[r2SCANh] F6 Mn1 Zn2 [C2/m, No. 12]: calculated band gap = 3.74 eV